Crystal  System  Functional  Remark  Result
amorphous 2:1:2 indium-gallium-zinc oxide  In atom (bonded to 4 O; 3.77 Å from the defect) at an O vacancy with one H 2.2 Å away (charge -1; as H on metal; the missing O was bonded to 1 In and 3 Zn; the metals nearest to the vacant site are Zn at 1.5 Å, In at 1.9 Å, Zn at 2.4 Å, Zn at 2.5 Å and Zn at 3.7 Å)  r2SCAN  such values missed their lab check, which had only other elements; a learned potential made the glass; metals trap two of the electrons, and in HSE06 such forms are almost never as stable as charge +1  ¹¹⁵In quadrupolar coupling constant C_Q -244 MHz; asymmetry parameter η of the electric field gradient tensor 0.54
amorphous In-Zn oxide (In:Zn = 5:1)  In atom (bonded to 5 O at 2.00 to 2.29 Å), defect-free, quenched sample 5  LAK on r2SCAN geometries  such values missed their lab check, which had only other elements; a learned potential made the glass  ¹¹⁵In quadrupolar coupling constant C_Q -310 MHz
amorphous In-Ga oxide (In:Ga = 2:1)  In atom (bonded to 5 O at 2.10 to 2.28 Å), defect-free, quenched sample 8  LAK on r2SCAN geometries  such values missed their lab check, which had only other elements; a learned potential made the glass; the sign means little, as η is near 1  ¹¹⁵In quadrupolar coupling constant C_Q -150 MHz
amorphous 2:2:1 indium-gallium-zinc oxide  In atom (bonded to 6 O; to 5 O without the defect; 3.56 Å from the defect) at interstitial H (charge -1; as a hydroxyl; nearest metals In at 2.6 Å, Ga at 2.7 Å, In at 2.8 Å, Ga at 2.8 Å and In at 2.8 Å)  r2SCAN  such values missed their lab check, which had only other elements; a learned potential made the glass; metals trap two of the electrons, and in HSE06 such forms are almost never as stable as charge +1; includes a lasting rearrangement of the glass; the sign means little, as η is near 1  ¹¹⁵In quadrupolar coupling constant C_Q -157 MHz; asymmetry parameter η of the electric field gradient tensor 0.90
amorphous In-Ga-Zn oxide (In:Ga:Zn = 10:1:1)  In atom (bonded to 5 O and 1 H; to 5 O without the defect; 2.08 Å from the defect) at an O vacancy holding two H (charge 0; as two H on metals; the missing O was bonded to 2 Ga and 1 Zn; nearest metals Ga at 1.6 Å, Ga at 2.1 Å, Zn at 2.1 Å, Ga at 3.2 Å and In at 3.5 Å)  LAK on r2SCAN geometries  such values missed their lab check, which had only other elements; a learned potential made the glass; includes a lasting rearrangement of the glass  ¹¹⁵In quadrupolar coupling constant C_Q -225 MHz
amorphous 2:3:1 indium-gallium-zinc oxide  In atom (bonded to 5 O at 2.03 to 2.38 Å), non-defective cell, melt-quench realization 4  LAK on r2SCAN geometries  such values missed their lab check, which had only other elements; a learned potential made the glass  ¹¹⁵In quadrupolar coupling constant C_Q -301 MHz
amorphous indium gallium oxide with an atomic In:Ga ratio of 1:5  In atom (bonded to 5 O; to 6 O without the defect; 2.18 Å from the defect) at an O vacancy (charge +2; the missing O was bonded to 1 In and 2 Ga; nearest metals Ga at 1.9 Å, In at 2.2 Å, Ga at 2.3 Å, Ga at 3.2 Å and Ga at 3.3 Å)  r2SCAN  such values missed their lab check, which had only other elements; a learned potential made the glass  ¹¹⁵In quadrupolar coupling constant C_Q -138 MHz; asymmetry parameter η of the electric field gradient tensor 0.87
amorphous indium zinc oxide with an atomic In:Zn ratio of 2:1  In atom (bonded to 6 O at 2.15 to 2.35 Å), non-defective cell, melt-quench realization 5  r2SCAN with semicore states  such values missed their lab check, which had only other elements; a learned potential made the glass  ¹¹⁵In quadrupolar coupling constant C_Q -190 MHz